{"compound": "Na4(N3)I3", "space_group": "R-3m, No. 166", "method": "DFT (PBE)", "crystal density [g/cm^3]": 3.16, "energy relative to competing phases [meV per atom]": 29, "cohesive energy of the solid [eV atom⁻¹]": 3.18}